SbAsSe₄ (P-1) | HSE06+D3 | average volume per atom: 29 Å³ per atom